Formula, Space group, Method, Result
NaCl-type BiEr, -, r2SCAN+rVV10, electronic density of states N(EF) with SO coupling 0.14 per eV per atom
Bi₂Zr₃HfSb₂, P3m1, r2SCAN+rVV10, electronic density of states N(EF) with SO coupling 0.35 per eV per atom
AlTaMn₂, P4/mmm, DFT (r2SCAN), electronic density of states N(EF) with SO coupling 0.47 per eV per atom; atomisation energy per atom including spin-orbit effects 4.58 eV/atom
Ni6IrZn5, Immm, DFT (r2SCAN), electronic density of states N(EF) with SO coupling 0.59 per eV per atom; atomisation energy per atom including spin-orbit effects 3.61 eV/atom